At the HSE level, AgInAl<sub>5</sub> [#123] (on the lattice of AgInGa5) shows a near-Fermi-level density of states (DOS, window half-width ≈ 0.2 eV) of 0.289 states/eV per atom.

At the r2SCAN+SOC level, RuWPtAl [F-43m] shows a near-Fermi-level density of states (DOS, window half-width ≈ 0.2 eV) of 1.032 states/eV per atom.

At the GGA-PBEsol level, CdCu<sub>8</sub> [#139] shows a near-Fermi-level density of states (DOS, window half-width ≈ 0.2 eV) of 0.302 states/eV per atom, a G<sub>Hill</sub> of 49.91 GPa, an E<sub>Hill</sub> of 134.8 GPa, an elastic modulus C<sub>11</sub> of 232.0 GPa, an elastic modulus C<sub>12</sub> of 84.54 GPa and an elastic modulus C<sub>13</sub> of 134.5 GPa.

According to SCAN+rVV10, V<sub>3</sub>Ru<sub>2</sub>Fe [#123] (at 12 GPa) has a near-Fermi-level density of states (DOS, window half-width ≈ 0.2 eV) of 0.966 states/eV per atom, a degree of spin polarisation around E<sub>F</sub> of 22.38 % and a largest local magnetic moment (spin contribution) of 1.486 μB.

According to LDA (VWN), RhAu<sub>4</sub> [#71] has a near-Fermi-level density of states (DOS, window half-width ≈ 0.2 eV) of 0.838 states/eV per atom.

According to LDA, Zr<sub>4</sub>O<sub>2</sub>SbS [#187] (+0.75% shear strain between [0001] and [1-100]) has a near-Fermi-level density of states (DOS, window half-width ≈ 0.2 eV) of 0.507 states/eV per atom.

According to optPBE-vdW, ThCr2Si2-type BaPd2As2 [I4/mmm] (at 3 GPa) has a near-Fermi-level density of states (DOS, window half-width ≈ 0.2 eV) of 0.447 states/eV per atom.

At the LDA level, V [Im-3m] (+1.5% uniaxial strain along [111]) shows a near-Fermi-level density of states (DOS, window half-width ≈ 0.2 eV) of 1.716 states/eV per atom, an average v<sub>F</sub> of 4.126 10⁵ m/s, an E<sub>strained</sub> − E<sub>unstrained</sub> of 0.338 meV per atom and a uniaxial stress (+ tensile, − compressive) of 0.804 GPa.

According to MS-B86bl, W<sub>3</sub>Ir<sub>2</sub>Ni [#123] has a near-Fermi-level density of states (DOS, window half-width ≈ 0.2 eV) of 0.647 states/eV per atom.

At the r²SCAN level, Sc<sub>4</sub>Fe [#87] shows a near-Fermi-level density of states (DOS, window half-width ≈ 0.2 eV) of 0.855 states/eV per atom.

At the HSE12s level, Y<sub>2</sub>CoPdC [#123] shows a near-Fermi-level density of states (DOS, window half-width ≈ 0.2 eV) of 0.359 states/eV per atom.

At the HSE level, RaCr<sub>2</sub>Bi<sub>2</sub> [#139] shows a near-Fermi-level density of states (DOS, window half-width ≈ 0.2 eV) of 0.329 states/eV per atom and a largest local magnetic moment (spin contribution) of 4.006 μB.

According to r²SCAN, Cu4Ag3Sn3 [P3m1] (on the lattice of Cu4In3Sn3) (remark: doubtful) has a near-Fermi-level density of states (DOS, window half-width ≈ 0.2 eV) of 0.365 states/eV per atom.

At the LDA level, HfFe<sub>4</sub>Co [#216] shows a near-Fermi-level density of states (DOS, window half-width ≈ 0.2 eV) of 1.381 states/eV per atom, a degree of spin polarisation around E<sub>F</sub> of -33.03 % and a largest local magnetic moment (spin contribution) of 1.556 μB.

According to OFR2, HfTaSnSe<sub>6</sub> [#156] has a near-Fermi-level density of states (DOS, window half-width ≈ 0.2 eV) of 0.284 states/eV per atom.

According to GGA-PBEsol, Mo3Ru3Co2 [Pmm2] has a near-Fermi-level density of states (DOS, window half-width ≈ 0.2 eV) of 1.153 states/eV per atom, a degree of spin polarisation around E<sub>F</sub> of -11.58 % and a largest local magnetic moment (spin contribution) of 0.707 μB.